Within PBEsol ΔSCF on r2SCAN+rVV10 geometries, a C atom (bonded to O and Co, and to O of the surface) of intact adsorbed CoCp(CO)2 on clean monoclinic HfO2(-111) surface (coverage 0.76 per nm²) (remark: not checked against measurements; less sure, as electrons probably drifted into a level that the hole pulls down) is found to have a core-level C 1s binding-energy shift (relative to C bonded to O and Co in gaseous CoCp(CO)2) of -0.69 eV.